Simulation summary

## Cu3In4 [R-3m, #166]
DFT-r2SCAN results
mass per unit volume: 8.315 g/cm3
mean distance to the closest neighbouring atom: 2.722 Å
unit-cell edge length a: 4.516 Å
c: 22.05 Å
mean first-shell distance ⟨R⟩ for the Cu site: 2.911 Å

## BaOsRuO6 [P312, #149]
DFT-r2SCAN results
remark: doubtful
mass per unit volume: 6.419 g/cm3
mean distance to the closest neighbouring atom: 2.025 Å
unit-cell edge length a: 5.283 Å
c: 5.615 Å
mean Ba-site bond distance (CN = 6): 2.685 Å

## kesterite CuAgZnSnS4
DFT-r2SCAN results
mass per unit volume: 4.712 g/cm3
mean distance to the closest neighbouring atom: 2.349 Å
unit-cell edge length a: 5.504 Å
c: 11.26 Å
mean Zn-site bond distance (CN = 4): 2.359 Å

## Al3Co2 [P-3m1, #164]
DFT-r2SCAN results
mass per unit volume: 4.945 g/cm3
mean distance to the closest neighbouring atom: 2.402 Å
unit-cell edge length a: 3.992 Å
c: 4.837 Å
mean Co-site bond distance (CN = 11): 2.515 Å

## Ba4SbCl5 [Immm]
DFT-r2SCAN results
mass per unit volume: 3.678 g/cm3
mean distance to the closest neighbouring atom: 3.181 Å
unit-cell edge length a: 4.929 Å
unit-cell parameter b: 8.791 Å
c: 17.68 Å
mean Sb-site bond distance (CN = 6): 3.393 Å

## ZrPd3Si2 [P6/mmm, #191]
DFT-PBEsol results
mass per unit volume: 8.256 g/cm3
mean distance to the closest neighbouring atom: 2.551 Å
unit-cell edge length a: 5.349 Å
c: 3.788 Å
mean Pd-site bond distance (CN = 8): 2.559 Å

## LaInF6 [Fm-3m, #225], biaxially strained by -1% in the (001) plane
DFT-r2SCAN results
mass per unit volume: 3.633 g/cm3
mean distance to the closest neighbouring atom: 2.094 Å
shortest center-to-vertex distance in the F coordination polyhedron: 2.058 Å
longest F bond length in the first coordination shell: 2.336 Å
perpendicular strain ε⊥ along the (001) normal: 0.191 %

## MoZn3 [Pmm2, #25]
DFT-r2SCAN results
mass per unit volume: 8.355 g/cm3
mean distance to the closest neighbouring atom: 2.686 Å
unit-cell edge length a: 2.734 Å
unit-cell parameter b: 4.413 Å
c: 4.811 Å
mean Zn-site bond distance (CN = 12): 2.743 Å

## ZnTaF6 [P312, #149]
DFT-r2SCAN results
mass per unit volume: 5.867 g/cm3
mean distance to the closest neighbouring atom: 1.989 Å
unit-cell edge length a: 4.950 Å
c: 4.806 Å
mean Ta-site bond distance (CN = 6): 1.983 Å

## TlInCl4Br2 [P1, #1]
HSE06+D3 results
mass per unit volume: 4.253 g/cm3
mean distance to the closest neighbouring atom: 2.578 Å
unit-cell edge length a: 6.681 Å
unit-cell parameter b: 6.604 Å
c: 6.661 Å
average distance from Tl to its 6 nearest neighbors: 2.652 Å

## Ca2PdO4 [Cmmm, #65]
DFT-r2SCAN results
mass per unit volume: 4.166 g/cm3
mean distance to the closest neighbouring atom: 2.131 Å
unit-cell edge length a: 6.787 Å
unit-cell parameter b: 9.198 Å
c: 3.200 Å
mean Ca-site bond distance (CN = 6): 2.343 Å

## ZnInSn [P4/nmm, #129]
DFT-PBEsol results
mass per unit volume: 7.033 g/cm3
mean distance to the closest neighbouring atom: 2.771 Å
mean Sn-site bond distance (CN = 8): 3.025 Å

## Ba4TeO3 [Pm-3m]
DFT-r2SCAN results
mass per unit volume: 5.227 g/cm3
mean distance to the closest neighbouring atom: 3.065 Å
unit-cell edge length a: 6.130 Å
average distance from O to its 6 nearest neighbors: 3.065 Å
average distance from Te to its 6 nearest neighbors: 3.065 Å

## Ti2NAs [P63/mmc]
DFT-r2SCAN results
mass per unit volume: 5.979 g/cm3
mean distance to the closest neighbouring atom: 2.252 Å
unit-cell edge length a: 3.195 Å
c: 11.60 Å
mean As-site bond distance (CN = 6): 2.590 Å

## SrSeF6 [C2/m, #12]
DFT-PBEsol results
remark: doubtful
mass per unit volume: 3.013 g/cm3
unit-cell edge length a: 10.32 Å
c: 5.977 Å

## Hf6ZrTiPd4 [I4mm, #107]
DFT-r2SCAN results
mass per unit volume: 11.94 g/cm3
mean distance to the closest neighbouring atom: 2.850 Å
unit-cell edge length a: 4.612 Å
c: 21.39 Å
average distance from Ti to its 14 nearest neighbors: 3.099 Å
average distance from Zr to its 14 nearest neighbors: 3.099 Å

## W2AlInO8 [Cm, #8]
DFT-HSE06 results
mass per unit volume: 8.163 g/cm3
mean distance to the closest neighbouring atom: 1.930 Å
unit-cell edge length a: 9.305 Å
unit-cell parameter b: 5.919 Å
c: 4.717 Å
β (conventional cell): 93.25 degrees

## Au3CuAg2 [C2/m]
DFT-PBEsol results
remark: doubtful
mass per unit volume: 15.07 g/cm3

## GeSi5C6 [P3m1, #156]
DFT-r2SCAN results
mass per unit volume: 3.726 g/cm3
mean distance to the closest neighbouring atom: 1.892 Å
unit-cell edge length a: 3.103 Å
c: 15.24 Å
mean Ge-site bond distance (CN = 4): 1.941 Å

## SnPb [P4/mmm, #123]
DFT-PBEsol results
mass per unit volume: 9.564 g/cm3
mean distance to the closest neighbouring atom: 3.407 Å
average distance from Pb to its 12 nearest neighbors: 3.420 Å
average distance from Sn to its 12 nearest neighbors: 3.420 Å

## Au2ZnGeTe4 [I-42m, #121]
DFT-r2SCAN results
mass per unit volume: 7.190 g/cm3
mean distance to the closest neighbouring atom: 2.681 Å
unit-cell edge length a: 6.191 Å
c: 12.56 Å
mean Au-site bond distance (CN = 4): 2.709 Å

## Cd5MgS4Te2 [P3m1, #156]
DFT-r2SCAN results
mass per unit volume: 4.797 g/cm3
mean distance to the closest neighbouring atom: 2.589 Å
unit-cell edge length a: 4.300 Å
c: 20.97 Å
mean Mg-site bond distance (CN = 4): 2.528 Å

## BeCu2GeSe4 [I-4, #82]
DFT-r2SCAN results
mass per unit volume: 5.376 g/cm3
mean distance to the closest neighbouring atom: 2.304 Å
unit-cell edge length a: 5.504 Å
c: 10.70 Å
average distance from Se to its 4 nearest neighbors: 2.363 Å

## DyRuSi3 [I4mm, #107]
DFT-PBEsol results
mass per unit volume: 6.955 g/cm3
mean distance to the closest neighbouring atom: 2.449 Å
unit-cell edge length a: 4.101 Å
c: 9.875 Å
mean Ru-site bond distance (CN = 5): 2.317 Å

## MgH2CdO2Cl2 [P3m1, #156]
DFT-r2SCAN results
mass per unit volume: 3.565 g/cm3
mean distance to the closest neighbouring atom: 1.692 Å
unit-cell edge length a: 3.528 Å
c: 10.45 Å
mean Mg-site bond distance (CN = 3): 2.164 Å

## Sr3In4 [Immm, #71]
DFT-r2SCAN results
mass per unit volume: 5.105 g/cm3
mean distance to the closest neighbouring atom: 3.163 Å
unit-cell edge length a: 4.417 Å
unit-cell parameter b: 4.924 Å
c: 21.60 Å
mean first-shell distance ⟨R⟩ for the In site: 2.937 Å

## Y2RhGa3 [Cm]
DFT-PBEsol results
mass per unit volume: 7.083 g/cm3
mean distance to the closest neighbouring atom: 2.678 Å
unit-cell edge length a: 10.25 Å
unit-cell parameter b: 4.268 Å
c: 6.988 Å
β (conventional cell): 131.3 degrees

## MnTlSn [I4mm]
DFT-PBEsol results
mass per unit volume: 9.674 g/cm3
mean distance to the closest neighbouring atom: 2.883 Å
unit-cell edge length a: 3.241 Å
c: 12.36 Å
mean Tl-site bond distance (CN = 14): 3.328 Å

## VOCl [C2/m]
rVV10 results
mass per unit volume: 3.460 g/cm3
mean distance to the closest neighbouring atom: 2.109 Å
unit-cell edge length a: 11.23 Å
unit-cell parameter b: 3.277 Å
c: 5.748 Å
β (conventional cell): 111.7 degrees
experimental value: VOCl (Pmmn): density 3.45 g/cm³ (X-ray density)

## LiHg2TlSe3S [Cm, #8]
DFT-r2SCAN results
mass per unit volume: 6.658 g/cm3
mean distance to the closest neighbouring atom: 2.530 Å
unit-cell edge length a: 8.553 Å
unit-cell parameter b: 8.526 Å
c: 7.379 Å
β (conventional cell): 125.2 degrees

## CdMg4STe4 [Imm2]
DFT-HSE06 results
mass per unit volume: 3.942 g/cm3
mean distance to the closest neighbouring atom: 2.670 Å
unit-cell edge length a: 4.481 Å
unit-cell parameter b: 22.46 Å
c: 6.296 Å
average distance from Mg to its 4 nearest neighbors: 2.746 Å

## BaLaMg2 [P4/mmm, #123]
DFT-PBEsol results
mass per unit volume: 3.995 g/cm3
mean distance to the closest neighbouring atom: 3.527 Å
unit-cell edge length a: 5.823 Å
c: 3.982 Å
mean La-site bond distance (CN = 8): 3.527 Å